Compound, Method, Remark, 0 K thermochemical threshold energy [eV]
gas-phase dissociative ionization e⁻ + MoMeF4 → MoF4 + CH3⁺ + 2 e⁻, B2GP-PLYP-D3(BJ)//ωB97X-D3(BJ), not checked against measurements, 11.62
ionizing collision of an electron with a free AsClBr2 molecule producing AsBr2 + Cl⁺ + 2e, B2GP-PLYP-D3(BJ)//ωB97X-D3(BJ), not checked against measurements, 15.94
O2CH⁻ formation via the gas-phase ion-pair process Sr(O2CH) + e → O2CH⁻ + Sr⁺ + e, CCSD(T)//ωB97X-D3(BJ), not checked against measurements, 6.90
gas-phase dissociative electron attachment e⁻ + SiH(OEt)2 → Si(OEt)2⁻ + H, B2GP-PLYP-D3(BJ)//ωB97X-D3(BJ), not checked against measurements, 1.97